| Compound | Symmetry | Case | Method | Remark | Formation energy E_f [eV] |
|---|---|---|---|---|---|
| PdTe₄ | No. 2 | neutral V_Pd, supercell of 30 atoms, under palladium-rich conditions | r²SCAN+D3(BJ) | doubtful: it includes the strain energy of another functional's geometry | 1.69 |
| W2TiMoS8 | P3m1 | neutral S vacancy (site 6 of 8), 48-atom cell, from the pure elements | LDA | doubtful: it includes the strain energy of another functional's geometry | 4.25 |
| ScZrIrAg | No. 216 | neutral V_Ir, 32-atom supercell, referenced to the pure elements | MACE-MPA-0 (machine-learned potential) | - | 2.94 |
| Ga3Al5P8 | Amm2 | neutral H interstitial, 32-atom cell, from the pure elements | HSE06 | doubtful: it includes the strain energy of another functional's geometry | 2.10 |
| Rh₁₄CuAl | No. 123 | neutral Al_Rh (site 3 of 5), 32-atom supercell, referenced to the pure elements | r²SCAN+SOC | doubtful: it includes the strain energy of another functional's geometry | -1.70 |
| Ta₄CuGa | No. 124 | neutral Ta_Cu, 24-atom supercell, referenced to the pure elements | PBEsol | - | 1.62 |
| In₃Ga₂P₄Sb | No. 1 | neutral Gaᵢ, 40-atom supercell, referenced to the pure elements | PET-MAD-S 1.6 (machine-learned potential) | - | 2.24 |
| HfZr₂Ni₄Bi₄ | No. 42 | neutral V_Bi (4-fold site), 33-atom supercell, referenced to the pure elements | r²SCAN | - | 4.42 |
| LaCu₅ | No. 216 | neutral Hᵢ, supercell of 24 atoms, under lanthanum-rich conditions | HSE06 | doubtful: it includes the strain energy of another functional's geometry | 0.01 |
| BaMnS₂O₈ | No. 148 | neutral V_O (3-fold site), 36-atom supercell, referenced to the pure elements | HSE06 | doubtful: it includes the strain energy of another functional's geometry | 2.95 |
| CaIr₄Zn₈ | No. 139 | neutral Ca_Ir, 26-atom supercell, referenced to the pure elements | PBEsol | - | 1.64 |
| SrY4Se5 | R-3m | neutral Y vacancy (site 1 of 2), 30-atom cell, from the pure elements | rev-vdW-DF2 | doubtful: it includes the strain energy of another functional's geometry | 0.92 |
| Cu₂ZnSiSSe₃ | No. 1 | neutral Cu_Se (site 2 of 2), 40-atom supercell, referenced to the pure elements | PBEsol | - | 3.14 |
| Cd₄Zn₃Se₂Te₅ | No. 160 | neutral V_Zn (site 1 of 3), 42-atom supercell, referenced to the pure elements | HSE06 | doubtful: it includes the strain energy of another functional's geometry | 3.28 |
| Cd₅ZnSTe₅ | No. 25 | neutral V_Cd (site 2 of 5), 24-atom supercell, referenced to the pure elements | r²SCAN | - | 2.93 |
| CdIn4Sb4Se | Cm | neutral Sb-on-In antisite (site 4 of 4), 30-atom cell, from the pure elements | PBEsol | - | 1.46 |